When yttrium aluminum nitride (YAl₄N₅) (#87) is calculated with revTPSS, the average electron effective mass is 0.38 m₀.

When yttrium scandium indium nitride (YSc₃InN₅) (#44) is calculated with PBEsol, the average electron effective mass is 0.27 m₀.

When HfPbSrBaO₆ (#216) is calculated with PBEsol, the average electron effective mass is 0.32 m₀.

When Al₂GaScIn₂N₆ (#8) is calculated with LAK, the average electron effective mass is 0.25 m₀.

We ran LDA on magnesium cadmium zinc selenide (Mg₂CdZn₃Se₆) (#157) and found that its average electron effective mass is 0.11 m₀.

When scandium indium gallium oxide (ScInGa₂O₆) (#164) is calculated with PBEsol, the average electron effective mass is 0.30 m₀.

We ran vdW-DF-cx on a nanosheet of 3R-gallium(II) selenide (1L) and found that its average electron effective mass is 0.15 m₀.

When Sn₃GeS₄Se₄ (#156) is calculated with vdW-DF-C09, the average electron effective mass is 0.48 m₀.